DFT results

r2SCAN+rVV10 run on mono-F-terminated Si(100)-(2×1) (one F bonded to each dimer atom), etch step (*Ge)(*Si)SiF2 + F(g) → (*Si)SiF3 + *Ge• (F• breaking the Si-Ge back bond, from the Si side; once the site has reacted with 1 F2; Ge in place of one of the site's Si neighbours), 1.18 nm² surface cell (remark: the path was followed in a higher electronic state) finished: zero-point correction to the reaction energy (from the separated reactants to the product) = 0.07 eV
r2SCAN+rVV10 run on Si(001)-(2×1) with all other surface sites capped by H, reaction BH2* + H* → BH* + H2(g) (elimination from an adsorbed fragment; the group's H leaves with the other site's H) at the two atoms of one dimer (Ge-BH2 and Ge-H), 2.36 nm² surface cell (remark: other bonds change too; the initial surface has a lower form; the surface rearranged as it relaxed) finished: zero-point correction to the reaction energy (to the separated products) = -0.17 eV